PBEsol on HSE06 geometries predicts that Ca on Ga's site next to Ge on Ga's site in β-Ga2O3 in C2/m (charge +1, spin 1/2, on the Ga site with 4 O at a mean 1.84 Å and the Ga site with 6 O at a mean 2.00 Å, about C1 symmetry, nucleus: O with 2 Ga at 1.91 to 2.07 Å and 1 Ca at 2.31 Å, with the most spin) has an isotropic part of the ¹⁷O hyperfine tensor of -23.5 MHz, an anisotropic ¹⁷O hyperfine coupling constant b (A∥ = a + 2b) of -77.0 MHz, a ¹⁷O nuclear quadrupole coupling e²Qq/h of -7.16 MHz and a Voronoi atomic spin population ρ of 0.527 electrons.
r2SCAN gives MgAl2O4 in Fd-3m, no. 227 (spinel structure, uniaxial tension along [111], other stresses relaxed) a transverse strain perpendicular to the loading direction and to [1-10] at 15% tensile strain of -1.6 %, a transverse strain perpendicular to the loading direction and to [1-10] at 17.5% tensile strain of -1.5 %, a transverse strain perpendicular to the loading direction and to [1-10] at 20% tensile strain of -1.3 %, a transverse strain perpendicular to the loading direction and to [1-10] at 22.5% tensile strain of -1.0 % and a transverse strain perpendicular to the loading direction and to [1-10] at 25% tensile strain of -0.8 %.
ωB97M-V/SMD//B3LYP-D4 predicts that Si(GeH3)3–GeH3 + H3O⁺(aq) (Si–Ge acid hydrolysis, SiGe cluster model) (3 extra explicit H2O, [etchant] = 1 M, direct route, no adduct) (remark: this method missed its lab check; probably too high, as the hydronium must stay beside the bond; ωB97M-V's barriers for Ge and SiGe are far above those from measured etch rates) has a gas-phase electronic contribution to the activation free energy at 25 °C of 202.1 kJ mol⁻¹, a continuum solvation contribution to the Gibbs energy of activation at 25 °C of -76.8 kJ mol⁻¹, a vibrational zero-point term in the activation Gibbs energy at T = 25 °C of 2.9 kJ mol⁻¹, a thermal enthalpy term ΔH‡_therm of the Gibbs energy of activation at 25 °C of -5.0 kJ mol⁻¹ and an entropy correction (-TΔS) to the Gibbs activation energy at 25 °C of 65.7 kJ mol⁻¹.
optB86b-vdW on r2SCAN geometries predicts that the point defect Y_Al in Ta2AlC in P63/mmc, no. 194 (remark: not checked against measurements) has a defect formation energy of dissolved Y, chemical potentials fixed by bulk Y and bulk Al of 1.80 eV.
rev-vdW-DF2//r2SCAN+rVV10 predicts that the etch step (*Si)2(*SiH)Si(NH2) + HCl(g) → (*Si)2(*SiH)SiCl + NH3(g) (HCl replacing NH2) on Si(100)-(2×1), with one NH2 and one H on each dimer, and every NH2 on the same side of the row (1.18 nm² cell) (remark: not checked against measurements; a proton is already shared or passed in the adsorbed state) has a binding energy of the reactant to the surface (negative if bound) of -0.89 eV.
optB88-vdW//rev-vdW-DF2 gives the reaction Ni(iPr-amd)2* → Ni(CH3CH(CH3)NC(CH2)NCH(CH3)CH3)(iPr-amd)* + H* on Ni/Si-terminated NiSi(111) precovered with 3.9 CH3 per nm² (1.54 nm² cell, iPr-amd: N,N'-diisopropylacetamidinate) (remark: the same calculation in rev-vdW-DF2 missed its lab check on clean surfaces' barriers; an adsorbed state may be short-lived; the surface itself rearranges; the layer rearranges into a higher form than its reference, and a lower one may exist) an energy barrier for the surface reaction from the adsorbed initial state of 1.63 eV.
HSE06 on r2SCAN geometries gives an In atom (bonded to 6 O; 3.56 Å from the defect) at interstitial H (charge +1; as a hydroxyl; nearest metals Zn at 2.5 Å, In at 2.7 Å, In at 2.8 Å, In at 2.8 Å and In at 3.4 Å) in In-Ga-Zn oxide (amorphous, 10:1:1 metal atomic ratio) (remark: such values missed their lab check, which had only other elements; a learned potential made the glass) a ¹¹⁵In C_Q of 253 MHz.
r2SCAN predicts that the point defect Re_Ga in GaP (lowest-energy configuration for each charge state) (remark: not checked against measurements) has a one third of the trace of the isotropic elastic dipole tensor, Tr(P)/3, in the +1 charge state with the Fermi energy at the valence-band edge (positive if the defect expands the lattice) of 0.5 eV.
HISS gives a near-interface Ga dangling bond (three N neighbours) with an extra F, Si3N4 on GaN(1-100) (at a depth of 0.6 Å in the GaN from interface 1) (remark: one site in one model; shallow levels aren't counted; a lower structure may be missing; the passivant also bonds to other atoms; the carrier is trapped on other atoms nearby) an equilibrium charge state with EF = E_VBM of GaN of 2 e and a q(EF = E_CBM), GaN of 0.00 e.
r2SCAN+rVV10 predicts that the band of the O-H stretch of OH bonded to Si (2 modes per cell) at the reacting site after the step O-SiMe3* + WF6 → O-WF5* + SiMe3F (earlier: SiMe3(NMe2) binds at O-H and loses NMe2 as HNMe2) on α-cristobalite SiO2(101) with 4.9 single silanols per nm² (1.6 nm² cell) (remark: such values missed their lab check in r2SCAN+rVV10; the product may have lower forms) has an intensity-weighted band centre (harmonic) of 3813 cm⁻¹, an anharmonic wavenumber ν̃_anh (Morse approximation) of 3627 cm⁻¹ and a harmonic wavenumber with deuterium substituted for hydrogen of 2777 cm⁻¹.
r2SCAN on r2SCAN+rVV10 geometries predicts that a surface Si atom (bonded to Si and 2 Ge, and to Cl of the adsorbate; 0.4 Å below the adsorbate-free surface's top heavy atom) beside reacted TiCl4 (split into Cl3Ti (on Ge and Si) and Cl (on Si)) on pristine Si0.5Ge0.5(100) with buckled dimers in a p(2×2) arrangement (θ = 0.82 nm⁻²) (remark: one random arrangement of the alloy; other products may be lower) has a Si Bader charge (ground state) of 0.74 e and a net Bader charge of the core-ionized silicon atom, core-hole charge included of -0.11 e.
ωB97X-D3(BJ) predicts that the vapor-phase conversion of NbH3F2 and AlH3 into NbH4F and AlH2F by exchange of ligands has a r(Nb–H) for the bond formed in the first product of 1.70 angstrom, a first-product Mayer bond order for the newly created Nb–H bond of 0.95, a Hirshfeld charge of Nb in the first product of 0.75 e, an Al-F bond length in the second product (bond formed by the reaction) of 1.66 angstrom, a Mayer bond order of the second product's new aluminum–fluorine bond of 1.08 and a net charge on Al in the second product from Hirshfeld population analysis of 0.61 e.
r2SCAN+rVV10 predicts that the reaction Si-O + CH3OH → Si-OCH3 + H-O of one molecule with one Si-O bond in silicon oxycarbide (amorphous, 9 at% C, 0 at% H, model formula Si42C10O64) (at one 1.68 Å bond picked for a low product, with the attacked Si bonded to 3 O and 1 C, and the leaving O to 2 Si at an angle of 125° to the bond, at the transition state) (remark: the glass is a bond-switching model) has a QTAIM charge of the attacked Si center of 3.08 e, an AIM charge on the departing oxygen atom of -1.54 e, a net Bader charge on the reacting molecule's O of -1.30 e and an atoms-in-molecules (AIM) net charge of the transferred hydrogen of 0.66 e.
rev-vdW-DF2//r2SCAN+rVV10 predicts that a neutral Al atom on Si's site in clean Si(001)-2×1, strained by +3.0% in its plane (2.51 nm² cell) (remark: r2SCAN+rVV10 missed its lab check; a bare dimer is flat rather than buckled in some state; a structure isn't fully relaxed; its electronic state is in doubt; on this stretched face a flat dimer may be lower; the reference has a trapped carrier, so it depends on that one's depth) has a segregation energy to the 2nd atomic layer from the 9th (negative = energetically favored) of -0.56 eV and an E(layer 6) − E(layer 9) of -0.03 eV.
r2SCAN+rVV10//rev-vdW-DF2 gives CNH_ads → CN_ads + H_ads on aluminum-terminated NiAl(100) (remark: the same calculation in rev-vdW-DF2 missed its lab check) an energy barrier for the surface reaction from the adsorbed initial state of 1.82 eV.
DD-r2SCAN gives interstitial Co in zinc-blende GaAs in F-43m (in its lowest form at each charge) an Ω_rel for q = +1 with EF at the valence-band maximum of 6.9 Å3, a relaxation volume for q = +1, EF at the CBM of 25.1 Å3, a rate of change of the formation energy with equibiaxial tensile strain in (001), charge +1, Fermi level at the top of the valence band of -37 meV/% and a formation energy change per unit tensile strain under [110] uniaxial stress, q = +1, EF at the valence band maximum of -18 meV/%.
ωB97M-V/SMD//B3LYP-D4 predicts that the aqueous cleavage of the Si-O bond of Si(OSi(OH)3)F2-OSi(OH)3 (a cluster model of SiO2) by HF2⁻ (3 further explicit waters, etchant at 1 mol/L, an alternative to the lowest path found, associative path) (remark: this method missed its lab check; rough, as a constrained structure stands in for a saddle) has a ΔG‡ at 25 °C (maximum rise in G from the reactants or any prior minimum) of 29.1 kJ mol⁻¹.
PBE0-D3(BJ)//ωB97X-D3(BJ) predicts that the gas-phase ligand exchange TaH3Cp2 + Al(CH3)3 → TaH2(CH3)Cp2 + AlH(CH3)2 (remark: not checked against measurements) has a 298 K activation enthalpy for the singlet channel measured from the separated-reactant asymptote of 104.1 kJ mol⁻¹.
r2SCAN gives V_N near the SiO2/GaN interface on the polar faces of GaN (depth 5.9 Å in GaN, interface 2 = N-polar (000-1) GaN meeting SiO2, 4 Ga nearest neighbours) (remark: one site in one model; not converged with the cell's size; the same calculation in HSE06 missed its lab check) a U_eff (q = +2) of -0.04 eV.
rev-vdW-DF2 gives HCHO* → HCO* + H*, Rh(111), 2.5 Me-amd nm⁻² precoverage (1.57 nm² cell, Me-amd: N,N'-dimethylacetamidinate) (remark: this method missed its lab check on clean surfaces' barriers) an energy barrier for the surface reaction from the adsorbed initial state of 0.11 eV and a transition-state energy relative to the separately adsorbed products of 0.66 eV.
HSE06 on r2SCAN+rVV10 geometries predicts that 2H-MoTe2:As (P63/mmc, 6.25% Te-site substitution, [As] = 1.6×10²¹ cm⁻³) (bulk layered material, ordered neutral dopants, lattice constants fixed at pristine r2SCAN+rVV10 values, SOC neglected) (remark: not checked against measurements) has a calculated host bandgap before doping of 1.181 eV.
HSE06 on r2SCAN geometries gives an O atom (bonded to 1 In and 4 Zn; to 1 In and 3 Zn without the defect; 3.03 Å from the defect) at an O vacancy holding one H (charge -1; as H on metal; the missing O was bonded to 4 Zn; nearest metals Zn at 1.7 Å, Zn at 1.8 Å, Zn at 2.3 Å, Zn at 3.2 Å and Zn at 3.4 Å) in amorphous In-Zn-O with In:Zn = 1:2 (remark: such values missed their lab check; a learned potential made the glass; it may ionize in a larger cell; metals trap two of the electrons, and in HSE06 such forms are almost never as stable as charge +1; includes a lasting rearrangement of the glass) a ¹⁷O NMR quadrupolar coupling parameter C_Q of -3.46 MHz.
ωB97M-V//ωB97X-D3(BJ) gives gaseous Fe(cod)⁻ (quartet, anion of: (1,5-cyclooctadiene)iron) (remark: the doublet is spin-contaminated, so the true gap may differ much; a ground state's spin is unsure; spin-contaminated; more diffuse functions might bind the anion more) a ΔEel(quartet → doublet) of 0.02 eV.
r2SCAN predicts that Al on Ga's site next to interstitial Be in wurtzite GaN in P63mc (charge +2) (remark: such values missed their lab check) has an initial-state contribution to the N 1s XPS binding-energy shift from the pristine crystal, averaged over 2 atoms 1.4 Å from the defect centre of 1.30 eV, a defect-induced change in the 1s binding energy of one nitrogen atom 2.5 Å from the center of the defect (initial-state model, relative to the perfect crystal) of 0.56 eV, an initial-state N 1s core-level binding-energy shift relative to the perfect crystal (single atom 2.7 Å from the defect center, lower value of the 2 inequivalent sites at that distance) of 0.52 eV, an initial-state N 1s core-level binding energy shift relative to the pristine crystal for an atom 2.7 Å from the defect center (higher value of 2 inequivalent site types at that distance) of 1.42 eV, a defect-induced change in the 1s binding energy of one nitrogen atom 3.0 Å from the center of the defect (initial-state model, relative to the perfect crystal) of 0.77 eV and an initial-state contribution to the N 1s XPS binding-energy shift from the pristine crystal, averaged over 2 atoms 3.8 Å from the defect centre of 0.79 eV.